Calculations on an O atom (bonded to 4 Zn; 3.33 Å from the defect) (the higher in shift of 2 such) at an O vacancy (charge 0; the missing O was bonded to 1 In and 3 Zn; nearest metals Zn at 1.7 Å, Zn at 1.7 Å, Zn at 1.7 Å, In at 2.5 Å and In at 3.4 Å) in amorphous In-Zn oxide (In:Zn = 1:5) with r2SCAN (remark: not checked against measurements; a learned potential made the glass; with the core hole its sign may differ) yield an initial-state oxygen 1s core-electron binding energy minus its mean value in the film without defects of 0.48 eV and a change in the atom's initial-state O 1s binding energy on introducing the defect of 0.06 eV.